We ran HSE06-D3(BJ)//r2SCAN+rVV10 on MoCl5 adsorbed on a full inhibitor layer of 1-octanethiol (bound by OctSH + OH* → C8H17S* + H2O; 4.5 per nm²), less one molecule per cell, on a-Al2O3 (7.2 OH/nm²) (lateral cell area: 1.11 nm²) (remark: not checked against measurements; includes a rearrangement of the surface; one patch of a glass that a learned potential made; the slab has a lower form) and found that its non-dissociative adsorption energy (negative if bound) is -1.63 eV.
When methoxo(methyl)bis(methylcyclopentadienyl)hafnium adsorbed on a full inhibitor layer of bis(dimethylamino)dimethylsilane (bound by SiMe2(NMe2)2 + H* → SiC4H12N* + C2H7N; 2.1 per nm²), less one molecule per cell, on a-SiO2 (4.1 OH/nm²) (lateral cell area: 1.45 nm²) is calculated with rev-vdW-DF2//r2SCAN+rVV10 (remark: not checked against measurements; one patch of a glass that a learned potential made; the reference layer relaxed to a lower form; the slab has a lower form), the non-dissociative adsorption energy (negative if bound) is -0.86 eV.
When bis(cyclopentadienyl)dimethylhafnium adsorbed on a full inhibitor layer of acetylacetone (enol) (bound by Hacac + NH2* → C5H7O2* + NH3; 3.4 per nm²) on a-Si3N4 with an areal density of 4.3 per nm² for NH2 and 4.3 per nm² for NH (lateral cell area: 1.16 nm²) is calculated with rev-vdW-DF2//r2SCAN+rVV10 (remark: not checked against measurements; one patch of a glass that a learned potential made; the slab has a lower form), the non-dissociative adsorption energy (negative if bound) is -0.67 eV.
We ran optB88-vdW//r2SCAN+rVV10 on MoO2Cl2 adsorbed on a full inhibitor layer of butylphosphonic acid (bound by BuPO3H2 → PC4H10O3* + ½ H2; 5.7 per nm²), less one molecule per cell, on clean (0001) surface of ruthenium (lateral cell area: 1.57 nm²) (remark: not checked against measurements; the reference layer relaxed to a lower form) and found that its non-dissociative adsorption energy (negative if bound) is -2.06 eV.
We ran r2SCAN+rVV10 on HfCl4 adsorbed on a full inhibitor layer of pyridine (bound by pyridine → C5H4N* + ½ H2; 4.7 per nm²), less one molecule per cell, on clean (110) surface of tungsten (lateral cell area: 1.48 nm²) (remark: not checked against measurements; the inhibitors move aside, over an unknown barrier) and found that its non-dissociative adsorption energy (negative if bound) is -3.02 eV.
We ran ωB97M-V//r2SCAN+rVV10 on methoxo(methyl)bis(methylcyclopentadienyl)hafnium adsorbed on a full inhibitor layer of acetylacetone (enol) (bound by Hacac + OH* → C5H7O2* + H2O; 3.3 per nm²), less one molecule per cell, on a-HfO2 (6.7 OH/nm²) (lateral cell area: 1.19 nm²) (remark: not checked against measurements; one patch of a glass that a learned potential made) and found that its non-dissociative adsorption energy (negative if bound) is -0.98 eV.